Simulation summary

Within DD-RSH-CAM, the Bi self-interstitial (Biᵢ) in orthorhombic BiPS₄ in Ibca (remark: From another starting structure this defect rearranged the whole cell, so a lower form exists, its energies are upper limits, and its levels may be wrong) is found to have a transition level (3+/+) above Ev of 1.82 eV and a transition level (3+/+) below Ec of 0.71 eV.
The La self-interstitial (Laᵢ) in rhombohedral La₆MoO₁₂ in R3̄ was studied in r2SCAN with HSE06 band edges (remark: further charges may be stable), where its triple donor level (3+/2+) above Ev equals 2.55 eV, its triple donor level (3+/2+) below Ec equals 1.17 eV, its double donor level (2+/+) above Ev equals 3.01 eV and its double donor level (2+/+) below Ec equals 0.71 eV.
A vacant S site (Va_{S}) in cubic Li₃TlTiS₄ in P4̄3m (in the growth environment that most promotes this defect) was studied in r2SCAN+rVV10 with HSE06 band edges (remark: further charges may be stable), where its formation energy in the +2 charge state with the Fermi level at the valence band maximum equals -0.18 eV, its formation energy in the +1 charge state with the Fermi level at the valence band maximum equals 0.49 eV and its formation energy in the 0 charge state with the Fermi level at the valence band maximum equals 3.10 eV.
trigonal Cd₂GeCl₆ in P3̄1m was studied in r2SCAN+rVV10, where its volume equals 25.0 Å³/atom.
F on O's site next to interstitial N in monoclinic HfO2 in P21/c was studied in HSE (remark: F_O–N_i(-2) can rearrange into a lower defect; F_O–N_i can rearrange into a lower defect; N_i(-3) can rearrange into a lower defect; the host may rearrange around N_i(-3); N_i can rearrange into a lower defect), where its pair binding energy ((F_{O}–Nᵢ)²⁻ formed from F_{O}⁺ + Nᵢ³⁻, > 0 is attractive) equals 1.49 eV.
Ag-site Er in tetragonal Ag₂InAlSe₄ in I4̄ (2a site at x = 0, y = 0, z = 0, growth conditions giving the lowest defect formation energy) was studied in r2SCAN+rVV10 with HSE06 band edges (remark: further charges may be stable), where its formation energy in the +2 charge state with the Fermi level at the valence band maximum equals 0.06 eV and its formation energy in the 0 charge state with the Fermi level at the valence band maximum equals 2.80 eV.
a monoclinic Ba₂SiSe₄(1 0 1̄) slab in P2₁/m (outermost layer Ba, subsurface Se) was studied in r2SCAN+rVV10, where its isotropic part of the surface stress tensor (positive for tension) equals 0.2 N/m.
The vacancy-Y pair (Va_{O}–Y_{Hf}) in zircon-type HfSiO₄ was studied in HSE, where its total magnetic moment in charge state +1 equals 0 Bohr magnetons, its total magnetic moment in charge state -1 equals 0 Bohr magnetons, its total magnetic moment in charge state -2 equals 1 Bohr magnetons and its total magnetic moment in charge state -3 equals 0 Bohr magnetons.
Within r²SCAN, a dilute solid solution of manganese in WC-type MoN (remark: it replaces Mo) is found to have an enthalpy of solution at saturation of -0.48 eV, a solute relaxation volume of -0.8 Å³ per solute atom and an impurity moment μ_imp of 3.6 Bohr magnetons.
a cubic Ca₆Ag₁₆N(2 1 1) slab in Im3̄m (outermost layer a half-occupied layer of Ca₂Ag₂, subsurface 2 Ag) was studied in r²SCAN, where its isotropic part of the surface stress tensor (positive for tension) equals 0.7 N/m.
The Al-Al pair (Al_{Zn}–Al_{Zn}) in monoclinic InGaZnO₄ in P2/m (long-range-ordered alloy) was studied in HSE (remark: shallow levels aren't counted), where its sole stable charge state q equals 2 e.
Within HSE, Mg substituting for Sc (Mg_{Sc}) in trigonal ScAlTeO₆ in P3̄1c (remark: further charges may be stable) is found to have an acceptor ionization energy (0/-) of 0.79 eV and an acceptor level (0/-) below Ec of 4.50 eV.